Calculated properties

[PET-MAD-S 1.6 (machine-learned potential)] MoNb2W (Cmmm): formation energy = -0.04 eV/atom
[MACE-MPA-0 (machine-learned potential)] AgTaO3 (R-3c): formation energy = -2.15 eV/atom
[PBE+D3(BJ)] GaGeTe (R-3m), sheet, 1 layer: formation energy = -0.16 eV/atom
[SevenNet-l3i5 (machine-learned potential)] Ge2HfO8Zr (I-4m2): formation energy = -2.55 eV/atom
[r²SCAN] GeSi (Pmma) (remark: doubtful: it includes the strain energy of another functional's geometry): formation energy = 0.01 eV/atom
[r²SCAN] BN (Fmm2) (remark: doubtful: it includes the strain energy of another functional's geometry): formation energy = -1.42 eV/atom; vs observed: BN (hexagonal, P63/mmc): formation enthalpy -254.4 kJ/mol, or -1.318 eV/atom (298 K)
[PW91] La2O6ScY (R3) (remark: doubtful: it includes the strain energy of another functional's geometry): formation energy = -3.59 eV/atom
[GGA-PBEsol] AlGaInO6Sc (Cm): formation energy = -2.48 eV/atom
[GGA-PBEsol] BS4V (I-4): formation energy = -0.44 eV/atom
[GGA-PBEsol] Al3CuLa (I4mm): formation energy = -0.47 eV/atom
[GGA-PBEsol] Ge2PbSi20Sn (P1): formation energy = 0.09 eV/atom
[rSCAN] CsCl-type TiZn (remark: doubtful: it includes the strain energy of another functional's geometry): formation energy = -0.22 eV/atom